Computed values

With revPBE, we obtain for GeSi₅N₈ (Pm) (biaxially strained by -1.5% in the (001) plane) an electron band mass of 0.76 m_e.
With PBEsol, we obtain for BaSi₆N₈ (Imm2) (+3.6% [001]/[010] shear strain) an electron band mass of 1.05 m_e.
With PBE+D3(BJ), we obtain for AlB₃N₄ (Imm2) (at p = 6 GPa) a unit-cell edge length a of 2.619 Å, a lattice parameter b of 11.84 Å, a length of lattice vector c of 4.683 Å, a mass density of 2.639 g cm⁻³, a mean nearest-neighbor separation of 1.491 Å and a distance from aluminum to the closest atom in its first coordination shell of 1.654 Å.
Calculations on MgSiO3 (R32) (+1.2% uniaxial strain along [1-100]) with PBEsol+D3 yield a computed bandgap of 4.58 eV. As measured, unstrained MgSiO3 (enstatite, Pbca) has a band gap of 8.8 eV (300 K, normal-incidence specular reflectance).
With LAK, we obtain for lanthanum orthotantalate (P-4m2) a hole effective mass m_h* harmonically averaged over directions of 4.343 m_e.
With TPSS, we obtain for Zr4H5 (P-42m) (remark: doubtful: it includes the strain energy of another functional's geometry) a formation energy of -0.52 eV atom⁻¹.
Calculations on InAl3O6 (R-3) with LDA (VWN) yield a computed bandgap of 3.76 eV.
With PET-OMAD-S (machine-learned potential), we obtain for NaBaTiBiO6 (F-43m) an average volume per atom of 13.2 Å^3/atom.
Calculations on La₃ScO₆ (R-3) with PBE yield a unit-cell edge length a of 10.03 Å, a length of lattice vector c of 11.50 Å, a mass density of 5.542 g cm⁻³ and a mean nearest-neighbor separation of 2.236 Å.
Calculations on In₃GaAl₂N₆ (Cm) with PET-OMat-S (machine-learned potential) (remark: without LO-TO splitting) yield a highest optical phonon frequency at Γ of 683 cm⁻¹.
Calculations on a nanosheet of copper dichloride (uniaxially strained in-plane by -3%, normal to a shortest lattice vector) with WC yield a computed bandgap of 0.00 eV.
Calculations on GeSi5 (P3m1) (at 2 GPa) with PBE yield a lowest optical phonon frequency at Γ (imaginary shown as negative) of 61.27 cm⁻¹.
With PBE0@PBE, we obtain for Ge₂SiN₄ (R3m) (biaxially strained by +4.5% in the (11-20) plane) a computed bandgap of 3.15 eV.
Calculations on Sr₂ZnN₂ (I4/mmm) (+2% biaxial strain parallel to (100), zero out-of-plane strain) with LDA (remark: doubtful) yield a hole effective mass m_h* harmonically averaged over directions of 0.693 m_e.
Calculations on Mg₆CdZnO₈ (P4/mmm) (+2% uniaxial strain parallel to [001]) with SevenNet-l3i5 (machine-learned potential) yield an average volume per atom of 10.5 Å^3/atom.
With PET-OMAD-S (machine-learned potential), we obtain for PtZnGe₂ (P-3m1) a bulk modulus B_0 of 85 GPa.
Calculations on Pt3PdSi4 (Pm) with PBE yield a formation energy of -0.64 eV atom⁻¹.
With PBEsol, we obtain for a sheet of MoS2 an ionization energy of 5.96 eV.
With PET-OMat-S (machine-learned potential), we obtain for CoNi₂Fe (P4/mmm) a formation energy of -0.06 eV atom⁻¹.
Calculations on ZnGeSn₂N₄ (I-4) (biaxially strained by -1.6% in the (001) plane) with PBE yield a DOS within ~0.2 eV of E_F of 0.193 states/eV per atom.
With PW91, we obtain for spinel magnesium gallium oxide (Fd-3m) a formation energy of -2.21 eV atom⁻¹.
With MACE-MPA-0 (machine-learned potential), we obtain for iron palladium (R-3m) a lowest optical phonon frequency at Γ (imaginary shown as negative) of 102.0 cm⁻¹.
With PBE, we obtain for GeSi₆C₇ (R3m) (+0.5% uniaxial strain parallel to [11-20]) an average volume per atom of 10.8 Å^3/atom.
With PBE, we obtain for Al₆As (R-3m) a computed bandgap of 0.00 eV.